1. NbBO4 (I41/amd), temperature: 300: r²SCAN lattice thermal conductivity along c at 300 K by the Boltzmann equation in r2SCAN 46.20 W/(m K)
2. rhombohedral KGeB₃ (R-3m, no. 166), temperature: 300: r²SCAN lattice thermal conductivity along c at 300 K by the Boltzmann equation in r2SCAN 15.42 W/(m K)
3. tetragonal Cs₂MgSnTe₄ (I-42m, no. 121), temperature: 300: r²SCAN+rVV10 lattice thermal conductivity along c at 300 K by the Boltzmann equation in r2SCAN 1.53 W/(m K)
4. monoclinic Tl₂LuSc₅Te₁₀ (C2/m, no. 12), temperature: 300: r²SCAN lattice thermal conductivity along c at 300 K by the Boltzmann equation in r2SCAN 0.34 W/(m K)